crystal & symmetry & method & ΔE$_f$ [eV atom⁻¹] \\
\hline
orthorhombic Ti$_3$TeSe & No. 63 & rev-vdW-DF2 & -0.75 \\